Simulation summary

We ran rev-vdW-DF2 on O substituting for N (site 2 of 2) in BN (P-6m2) (1 in 18) and found that its substitution energy E_sub is 1.41 eV.
We ran PET-OMat-S (machine-learned potential) on an Al dopant on a W site in trigonal TaWS3Te (P3m1) (1 in 4) (remark: doubtful: it includes the strain energy of another functional's geometry) and found that its substitution energy E_sub is 1.42 eV.
When a Cd dopant on an Al site (site 2 of 3) in monoclinic Be2Al3GaO8 (Pm) (1 in 9) is calculated with optB88-vdW (remark: doubtful: it includes the strain energy of another functional's geometry), the substitution energy E_sub is 7.70 eV.
When a C dopant on a N site (site 4 of 4) in alpha-trisilicon tetranitride (P31c) (1 in 16) is calculated with LDA (remark: doubtful: it includes the strain energy of another functional's geometry), the substitution energy E_sub is 4.94 eV.
We ran LDA on a Mg dopant on a Bi site in triclinic Bi2Sb2SeTe5 (P-1) (1 in 6) (remark: doubtful) and found that its substitution energy E_sub is -0.93 eV.
We ran LDA on a Bi dopant on a Sn site in rhombohedral Sn2STe (R-3m) (1 in 14) and found that its substitution energy E_sub is 0.71 eV.
When a Pb dopant on an In site in tetragonal InAlN2 (I-42d) (1 in 8) is calculated with r²SCAN+rVV10 (remark: doubtful: it includes the strain energy of another functional's geometry), the substitution energy E_sub is 2.48 eV.
When a Te dopant on a P site in trigonal Al3NPAs (P3m1) (1 in 4) is calculated with r2SCAN, the substitution energy E_sub is 1.78 eV.
We ran LDA on a Sn dopant on a Ga site (site 2 of 2) in trigonal In2Ga2Se3Te (P3m1) (1 in 8) (remark: doubtful: it includes the strain energy of another functional's geometry) and found that its substitution energy E_sub is 0.94 eV.
When a Si dopant on a Ga site in monoclinic Ga2Al3Sb5 (C2) (1 in 6) is calculated with PBEsol (remark: doubtful), the substitution energy E_sub is 1.25 eV.
We ran SevenNet-l3i5 (machine-learned potential) on an Al dopant on a Cd site (site 2 of 3) in monoclinic Mg2Cd3Te5 (Cm) (1 in 9) and found that its substitution energy E_sub is 0.20 eV.
We ran MACE-MPA-0+D3(BJ) (machine-learned potential) on an In dopant on a Zn site (next to 4 Se) in trigonal MgZn3S2Se2 (P3m1) (1 in 12) and found that its substitution energy E_sub is 0.44 eV.
We ran r2SCAN on a P dopant on a Si site (site 2 of 5) in orthorhombic Pb3Si5 (Pmm2) (1 in 20) and found that its substitution energy E_sub is -0.23 eV.
We ran PBE on a Mg dopant on an Al site in rhombohedral lithium aluminum disulfide (LiAlS2) (R3m) (1 in 7) (remark: doubtful: it includes the strain energy of another functional's geometry) and found that its substitution energy E_sub is 0.17 eV.
When a vanadium dopant on a Mo site in trigonal WMoSe3Te (P3m1) (1 in 4) is calculated with rev-vdW-DF2, the substitution energy E_sub is 0.07 eV.
We ran PBE on a Pb dopant on a Ga site in trigonal GaAlSbBi (P3m1) (under +0.75% of biaxial strain in the (0001) plane (on the ordered crystal's own axes), 1 in 9) (remark: doubtful) and found that its substitution energy E_sub is 0.70 eV.
We ran PET-OMat-S (machine-learned potential) on S substituting for Se (3-fold site) in Nb4VSe8 (P63/mmc) (1 in 16) and found that its substitution energy E_sub is -0.34 eV.
We ran PW91 on Ti substituting for Sb in Na3SbSeS3 (R3m) (1 in 4) (remark: doubtful: it includes the strain energy of another functional's geometry) and found that its substitution energy E_sub is -2.79 eV.
When Ta substituting for Zr in cubic CoZrF6 (Fm-3m) (1 in 4) is calculated with PBEsol, the substitution energy E_sub is 2.39 eV.
We ran r2SCAN on Se substituting for N (next to 6 W) in W2MoN3 (P-6m2) (under +2% of biaxial strain in the (0001) plane, 1 in 12) and found that its substitution energy E_sub is 4.45 eV.
We ran LDA on a Pb dopant on an In site in triclinic InGaAl2Sb4 (P1) (1 in 4) (remark: doubtful: it includes the strain energy of another functional's geometry) and found that its substitution energy E_sub is 0.91 eV.
When a P dopant on a C site (next to 1 Nb and 3 Si) in trigonal NbSi2C3 (P3m1) (1 in 12) is calculated with r2SCAN, the substitution energy E_sub is -0.02 eV.
When a Ga dopant on a Si site in FeSi-type rhodium monosilicide (1 in 16) is calculated with PET-OMat-S (machine-learned potential), the substitution energy E_sub is 0.10 eV.
We ran MACE-MPA-0 (machine-learned potential) on Ga substituting for In in L12 Pt3In (Pm-3m) (1 in 8) and found that its substitution energy E_sub is -0.15 eV.
We ran PBEsol on an In dopant on a Zn site in sphalerite zinc monoselenide (1 in 16) and found that its substitution energy E_sub is 1.51 eV.
When W substituting for Mo in Mo (Im-3m) (1 in 32) is calculated with rev-vdW-DF2 (remark: doubtful: it includes the strain energy of another functional's geometry), the substitution energy E_sub is 0.01 eV.
We ran PBEsol on an Ag dopant on a Sr site in rhombohedral SrPb3S2Se2 (R-3m) (1 in 4) and found that its substitution energy E_sub is 4.63 eV.
We ran PET-OMat-S (machine-learned potential) on an In dopant on a Ge site (4-fold site) in rhombohedral Ge2SiN4 (R3m) (1 in 8) and found that its substitution energy E_sub is 2.45 eV.
We ran LDA on As substituting for Sn in α-Sn (Fd-3m) (1 in 32) (remark: doubtful) and found that its substitution energy E_sub is 0.45 eV.
When an In dopant on a Si site in tetragonal LuRu2Si2 (I4/mmm) (1 in 10) is calculated with optB88-vdW (remark: doubtful: it includes the strain energy of another functional's geometry), the substitution energy E_sub is 2.58 eV.
We ran PBEsol on a Sn dopant on a Si site in hexagonal LaCuSi (P6_3/mmc) (1 in 8) and found that its substitution energy E_sub is 0.24 eV.
When Sn substituting for Sb in a sheet of ScGe2SbSe5 (1 in 4) is calculated with r2SCAN (remark: doubtful: it includes the strain energy of another functional's geometry), the substitution energy E_sub is -0.25 eV.